First-principles data

Ni2InSb (Pmn21), (100) surface, 7.7 Å film | PBEsol | surface energy: 1.2 J/m2
Ta2O5 (Cmmm), (010) surface, t_film = 13.0 Å | PBE (remark: doubtful: it includes the strain energy of another functional's geometry) | surface energy: 0.6 J/m2
InY2AlN4 (P3m1), (11-20) surface, t_film = 5.4 Å | RPBE (remark: doubtful: it includes the strain energy of another functional's geometry) | surface energy: 1.0 J/m2
In3Al2NAs4 (R3m), (010) surface, t_film = 6.0 Å | PET-OMAD-S (machine-learned potential) | surface energy: 0.6 J/m2
rock-salt AgCl (Fm-3m), (110) surface, 21.2 Å film | PBEsol | surface energy: 0.4 J/m2
Ti3NbN4 (P4/mmm), (110) surface, t_film = 6.5 Å | PBE | surface energy: 1.2 J/m2
Hf4AuCu (C2/m), (100) surface, t_film = 5.7 Å | PBE | surface energy: 2.6 J/m2
Ti2HfCN2 (P-3m1), (10-10) surface, 5.3 Å film | WC (remark: doubtful: it includes the strain energy of another functional's geometry) | surface energy: 3.5 J/m2